crystal; system; functional; remark; result
C–H bond scission in adsorbed ethylcyclopentadienyl to give cyclo[C(CHCH3)CHCHCHCH]* + H* on Ru(0001); -; harmonic transition-state theory on optB88-vdW//rev-vdW-DF2; the same calculation in rev-vdW-DF2 missed its lab check on barriers; "log10 k_fwd (s⁻¹) at 200 °C 11.4; log10 k_fwd (s⁻¹) at 300 °C 11.7; log10 k_fwd (s⁻¹) at 400 °C 11.9; 300 °C reverse rate constant per site at unit coverages, log10(k/s⁻¹) 6.2"
MoO2Cl2* + Zn* → MoO2Cl* + ZnCl* on Mo(110) predosed to 14.3 Zn per nm²; 1.12 nm² cell; harmonic transition-state theory on optB88-vdW//rev-vdW-DF2; "the same calculation in rev-vdW-DF2 missed its lab check on clean surfaces' barriers; the barrier may be too low, as DFT didn't follow the whole path; DFT didn't follow the whole path; may be too fast, as any rise to the separated fragments isn't counted"; "lg(kf/s⁻¹) at 200 °C, site-normalised, unit coverages 11.4; lg(kf/s⁻¹) at 300 °C, site-normalised, unit coverages 11.5; lg(kf/s⁻¹) at 400 °C, site-normalised, unit coverages 11.6"